Computed values

| crystal | system | method | remark | breaking B-O bond distance at the TS [Å] | absolute value of the transition-state imaginary frequency, frozen slab [cm⁻¹] | q_Bader(ads) at the TS [e] | zero-point energy correction to the forward activation energy [eV] |
|---|---|---|---|---|---|---|---|
| decomposition of surface-bound BHOC(CH3)(CHC(CH3)(O)) to adsorbed acetylacetonate and adsorbed BH on ruthenium (10-11) | acac: acetylacetonate | rev-vdW-DF2 | a lower path, on which other bonds change too, may exist; the barrier may be too low, as DFT didn't follow the whole path | 2.08 | 132 | -1.01 | -0.05 |
| elementary step *BO → *B + *O on Mo(111) | - | rev-vdW-DF2 | - | 2.21 | 31 | -1.61 | -0.03 |
| the reaction BO* → B* + O* on Ir(211) | - | rev-vdW-DF2 | the barrier may be too low, as DFT didn't follow the whole path | 2.40 | 147 | -0.35 | -0.02 |